Calculated properties

We ran DFT (r2SCAN) on hexagonal Ge1 In1 Mg1 in P-62m and found that its width of the photon-energy range with hyperbolic dispersion is 0.00 eV and its average imaginary part of the interband relative permittivity (800–2500 nm) is 43.